First-principles data

formula  symmetry  method  result
C3H6ClNO  P21/c  r²SCAN+rVV10  electrons per atom (filled shells, C 2p) 2.6; band centre from the valence band top (filled shells, C 2p) -4.68 eV; electrons per atom (filled shells, H 1s) 0.6; band centre from the valence band top (filled shells, H 1s) -5.42 eV; electrons per atom (filled shells, O 2p) 4.7; band centre from the valence band top (filled shells, O 2p) -2.39 eV
LaCuAl3  I-4m2  r²SCAN  electrons per atom (filled shells, La 5d) 2.3; band centre from the Fermi level (filled shells, La 5d) -2.02 eV; electrons per atom (filled shells, La 4f) 0.1; band centre from the Fermi level (filled shells, La 4f) -1.64 eV; electrons per atom (filled shells, Cu 3d) 9.7; band centre from the Fermi level (filled shells, Cu 3d) -3.16 eV
SmMnSbO  P4/nmm  r²SCAN  electrons per atom (filled shells, Sb 5p) 4.2; band centre from the valence band top (filled shells, Sb 5p) -2.58 eV; electrons per atom (filled shells, O 2p) 4.9; band centre from the valence band top (filled shells, O 2p) -4.41 eV
BaRbSbSe$_4$  P2$_1$/m, monoclinic  r²SCAN+rVV10  electrons per atom (filled shells, Sb 5p) 2.7; electrons per atom (filled shells, Se 4p) 4.8; band centre from the valence band top (filled shells, Se 4p) -1.55 eV
BaK$_2$O$_7$Sb$_2$  I4/mmm, tetragonal  r²SCAN  electrons per atom (filled shells, K 3p) 6.0; band centre from the valence band top (filled shells, K 3p) -11.40 eV; electrons per atom (filled shells, Ba 5p) 5.9; band centre from the valence band top (filled shells, Ba 5p) -9.98 eV; electrons per atom (filled shells, Sb 5s) 0.7; band centre from the valence band top (filled shells, Sb 5s) -8.18 eV
C8H12N2O6  P21/c  r²SCAN+rVV10  electrons per atom (filled shells, C 2p) 2.5; band centre from the valence band top (filled shells, C 2p) -4.88 eV; electrons per atom (filled shells, H 1s) 0.5; band centre from the valence band top (filled shells, H 1s) -5.61 eV; electrons per atom (filled shells, O 2p) 4.8; band centre from the valence band top (filled shells, O 2p) -3.64 eV
CrV$_3$S$_6$ (chromium vanadium sulfide)  P6$_3$22, hexagonal  r²SCAN  electrons per atom (filled shells, Cr 3d) 4.8; band centre from the Fermi level (filled shells, Cr 3d) -3.10 eV; electrons per atom (filled shells, V 3d) 3.9; band centre from the Fermi level (filled shells, V 3d) -2.55 eV; electrons per atom (filled shells, S 3p) 4.5; band centre from the Fermi level (filled shells, S 3p) -4.18 eV
SrAl3Ge3  R-3  r²SCAN  electrons per atom (filled shells, Al 3p) 1.9; band centre from the Fermi level (filled shells, Al 3p) -4.06 eV; electrons per atom (filled shells, Ge 4s) 1.4; band centre from the Fermi level (filled shells, Ge 4s) -7.89 eV; electrons per atom (filled shells, Ge 4p) 3.2; band centre from the Fermi level (filled shells, Ge 4p) -2.15 eV
V3Rh4Zn  Pmma  r²SCAN  electrons per atom (filled shells, V 3d) 3.8; band centre from the Fermi level (filled shells, V 3d) -2.20 eV; electrons per atom (filled shells, Rh 4d) 8.3; band centre from the Fermi level (filled shells, Rh 4d) -3.19 eV; electrons per atom (filled shells, Zn 3d) 9.9; band centre from the Fermi level (filled shells, Zn 3d) -7.43 eV
KPuO$_2$ (potassium plutonium oxide)  R$\bar{3}$m, rhombohedral  r²SCAN+U  electrons per atom (filled shells, K 3p) 5.9; band centre from the valence band top (filled shells, K 3p) -14.90 eV; electrons per atom (filled shells, Pu 6d) 1.2; band centre from the valence band top (filled shells, Pu 6d) -4.20 eV; electrons per atom (filled shells, Pu 5f) 5.3; band centre from the valence band top (filled shells, Pu 5f) -0.67 eV
CeTe$_2$ (cerium telluride)  P4/nmm, tetragonal  r²SCAN+rVV10  electrons per atom (filled shells, Ce 5d) 1.9; electrons per atom (filled shells, Ce 4f) 1.3; band centre from the Fermi level (filled shells, Ce 4f) -0.65 eV; electrons per atom (filled shells, Te 5s) 1.7; band centre from the Fermi level (filled shells, Te 5s) -11.39 eV; electrons per atom (filled shells, Te 5p) 4.3
K3Bi3ZrS8  R-3m  r²SCAN+rVV10  electrons per atom (filled shells, K 3p) 6.0; band centre from the valence band top (filled shells, K 3p) -13.12 eV; electrons per atom (filled shells, Bi 6s) 2.0; band centre from the valence band top (filled shells, Bi 6s) -9.60 eV; electrons per atom (filled shells, Bi 6p) 2.1; electrons per atom (filled shells, Zr 4d) 2.5
intermetallic Sr$_2$AuZn$_2$  Amm2, orthorhombic  r²SCAN  electrons per atom (filled shells, Au 5d) 9.8; band centre from the Fermi level (filled shells, Au 5d) -4.86 eV; electrons per atom (filled shells, Zn 3d) 10; band centre from the Fermi level (filled shells, Zn 3d) -7.40 eV
intermetallic Sc$_2$CoCu  Fm$\bar{3}$m, cubic  r²SCAN  electrons per atom (filled shells, Sc 3d) 2.0; band centre from the Fermi level (filled shells, Sc 3d) -1.86 eV; electrons per atom (filled shells, Co 3d) 7.9; band centre from the Fermi level (filled shells, Co 3d) -1.94 eV; electrons per atom (filled shells, Cu 3d) 9.7; band centre from the Fermi level (filled shells, Cu 3d) -3.46 eV
intermetallic Hf$_3$MoMn$_8$  P1, triclinic  r²SCAN  electrons per atom (filled shells, Hf 5d) 3.2; band centre from the Fermi level (filled shells, Hf 5d) -2.06 eV; electrons per atom (filled shells, Mo 4d) 5.5; band centre from the Fermi level (filled shells, Mo 4d) -1.77 eV; electrons per atom (filled shells, Mn 3d) 5.7; band centre from the Fermi level (filled shells, Mn 3d) -2.83 eV
NaCl-type BiY  -  r²SCAN+rVV10  electrons per atom (filled shells, Y 4d) 1.9; electrons per atom (filled shells, Bi 6s) 1.6; band centre from the Fermi level (filled shells, Bi 6s) -10.85 eV; electrons per atom (filled shells, Bi 6p) 3.9; band centre from the Fermi level (filled shells, Bi 6p) -2.33 eV
intermetallic La$_8$CoNiRu$_2$  P2/m, monoclinic  r²SCAN  electrons per atom (filled shells, La 5d) 2.1; band centre from the Fermi level (filled shells, La 5d) -1.70 eV; electrons per atom (filled shells, La 4f) 0.2; band centre from the Fermi level (filled shells, La 4f) -1.69 eV; electrons per atom (filled shells, Co 3d) 8.0; band centre from the Fermi level (filled shells, Co 3d) -1.65 eV
intermetallic Fe$_6$GaAl$_5$  Cmmm, orthorhombic  r²SCAN  electrons per atom (filled shells, Fe 3d) 6.8; band centre from the Fermi level (filled shells, Fe 3d) -2.83 eV; electrons per atom (filled shells, Ga 4s) 1.1; band centre from the Fermi level (filled shells, Ga 4s) -7.89 eV; electrons per atom (filled shells, Ga 4p) 2.6; band centre from the Fermi level (filled shells, Ga 4p) -4.35 eV
AsO$_5$Te  C2/c, monoclinic  r²SCAN  electrons per atom (filled shells, Te 5p) 1.4; band centre from the Fermi level (filled shells, Te 5p) -7.58 eV; electrons per atom (filled shells, O 2p) 4.8; band centre from the Fermi level (filled shells, O 2p) -4.36 eV
LiC5H3O4N2·H2O  P1  r²SCAN+rVV10  electrons per atom (filled shells, C 2p) 2.1; band centre from the valence band top (filled shells, C 2p) -5.44 eV; electrons per atom (filled shells, O 2p) 4.8; band centre from the valence band top (filled shells, O 2p) -3.01 eV; electrons per atom (filled shells, N 2p) 3.6; band centre from the valence band top (filled shells, N 2p) -5.69 eV
GeSbZr$_4$  P4/mcc, tetragonal  r²SCAN  electrons per atom (filled shells, Sb 5s) 1.5; band centre from the Fermi level (filled shells, Sb 5s) -10.70 eV; electrons per atom (filled shells, Sb 5p) 3.5; band centre from the Fermi level (filled shells, Sb 5p) -4.19 eV
PPt$_3$Te$_4$Y$_8$  R$\bar{3}$m, rhombohedral  r²SCAN+rVV10  electrons per atom (filled shells, Y 4d) 2.0; band centre from the Fermi level (filled shells, Y 4d) -2.95 eV; electrons per atom (filled shells, Pt 5d) 9.0; band centre from the Fermi level (filled shells, Pt 5d) -3.74 eV; electrons per atom (filled shells, P 3p) 4.1; band centre from the Fermi level (filled shells, P 3p) -3.02 eV
LaZnAlGe$_2$ (lanthanum zinc aluminum germanide)  P3m1, trigonal  r²SCAN  electrons per atom (filled shells, Al 3p) 1.9; band centre from the Fermi level (filled shells, Al 3p) -4.41 eV; electrons per atom (filled shells, Ge 4s) 1.3; band centre from the Fermi level (filled shells, Ge 4s) -8.78 eV; electrons per atom (filled shells, Ge 4p) 3.3; band centre from the Fermi level (filled shells, Ge 4p) -2.67 eV
CaCuS$_2$SeY  Cmcm, orthorhombic  r²SCAN  electrons per atom (filled shells, Y 4d) 1.9; electrons per atom (filled shells, Cu 3d) 9.7; band centre from the valence band top (filled shells, Cu 3d) -2.01 eV; electrons per atom (filled shells, Se 4p) 5.0; band centre from the valence band top (filled shells, Se 4p) -2.99 eV; electrons per atom (filled shells, S 3p) 5.0